First-principles data

Within r²SCAN+rVV10, the etch step (*Si)(*SiH)2SiF + HF(g) + NH3(g) → (*Si)(*SiH)SiF2 + *SiH2 + NH3(g) (HF breaking the Si-Si chain bond, with NH3 as the proton's relay) on Si(110), with one H on each top Si atom (1.25 nm² cell) is found to have a change in outward dipole moment per cell after the reaction step and removal of any gaseous product, relative to the surface before the step of -0.05 e Å.

The etch step (*C)3Si(OH) + HF(g) → (*C)2SiF(OH) + *CH (HF breaking the Si-C back bond) on 4H-SiC(0001), with one OH on each top Si atom (0.98 nm² cell) was studied in r²SCAN+rVV10 (remark: on the hexagonally stacked one of this polytype's two terraces), where its Δμ_z per cell (surface with adsorbed products − initial surface, z pointing out of the surface) equals -0.09 e Å.

The etch step (*O)SiF3 + H2S(g) → *OH + SiF3(SH)(g) (H2S breaking the last Si-O back bond; once the site has reacted with 2 HF) on a-SiO2 (4.1 OH/nm²) (reacting Si initially has nearest neighbors F at 1.56, 1.57 and 1.57 Å and O at 1.60 Å and loses its bond to the one at 1.60 Å, 1.45 nm² cell) was studied in r²SCAN+rVV10 (remark: one patch of a glass that a learned potential made; one site of one small amorphous model; the surface is metastable, as it has a lower form), where its change in outward dipole moment per cell after the reaction step and removal of any gaseous product, relative to the surface before the step equals -0.02 e Å.

Within r²SCAN+rVV10, the etch step (*N)2(*NH)Hf(NH2) + HF(g) + H2O(g) → (*N)2(*NH)HfF + H2O(g) + NH3(g) (HF replacing NH2, with H2O as the proton's relay; Hf in place of the reacting Si atom; the site also has a dative bond to *NH) on NH2/NH-terminated β-Si3N4(0001) (6.0 NH2/nm², 6.0 NH/nm²) (computational cell spanning 1.50 nm² in the surface plane) (remark: the saddle covers only a later part of the step; the saddle may be that of another motion) is found to have a change Δp in the outward component of the cell's electric dipole moment from the starting surface to the activated complex of -0.36 e Å.

The etch step (*Ge)GeI3 → *GeI + GeI2(g) (GeI2 leaving) on H-Ge(111) surface with each top Ge atom singly terminated (computational cell spanning 1.25 nm² in the surface plane) was studied in r²SCAN+rVV10, where its change in outward dipole moment per cell after the reaction step and removal of any gaseous product, relative to the surface before the step equals 0.16 e Å.

Within r²SCAN+rVV10, the etch step *Zr + *OH + HCl(g) → *Zr-Cl + H2O(g) (HCl turning OH into H2O) on hydroxylated monoclinic ZrO2(001), with 7.5 bridging OH per nm² (computational cell spanning 1.07 nm² in the surface plane) is found to have a change in outward dipole moment per cell after the reaction step and removal of any gaseous product, relative to the surface before the step of -0.31 e Å.

A neutral O atom on C's site in H-covered 4H-SiC(000-1) (0.98 nm² cell) was studied in r²SCAN+rVV10 (remark: includes a rearrangement of the surface), where its change in the cell's outward dipole (with O in the top atomic layer, from the slab with O in the fifth atomic layer) equals -0.20 e Å and its change in the cell's outward dipole (with O in the third atomic layer, from the slab with O in the fifth atomic layer) equals 0.11 e Å.

The etch step (*Si)2Ge(OH)2 + H2O(g) → (*Si)Ge(OH)3 + *SiH (H2O breaking the Ge-Si back bond; once the site has reacted with 1 H2O) on H-terminated Si0.5Ge0.5(100)-(2×1) with one H per dimer atom (1.22 nm² slab cell, reaction at the Ge with starting bonds of 1.79 and 1.80 Å to O and 2.40 and 2.41 Å to Si, of which the 2.41 Å one is cleaved) was studied in r²SCAN+rVV10 (remark: one random arrangement of the alloy), where its change Δp in the outward component of the cell's electric dipole moment from the starting surface to the activated complex equals 0.12 e Å, its q_Hirshfeld(reacting Si, TS) equals -0.12 e, its q_Hirshfeld(reacting Ge, TS) equals 0.42 e, its q_Hirshfeld(reacting O, TS) equals -0.16 e, its q_Hirshfeld(reacting H, TS) equals 0.10 e and its Δμ_z per cell (surface with adsorbed products − initial surface, z pointing out of the surface) equals -0.07 e Å.

The etch step CH3F(g) → CH3 (on 1 N) + F (on 1 Ga) (CH3F breaking its C-F bond) on bare GaN(10-10) slab (computational cell spanning 0.99 nm² in the surface plane) was studied in r²SCAN+rVV10, where its Δμ_z per cell (surface with adsorbed products − initial surface, z pointing out of the surface) equals -0.18 e Å.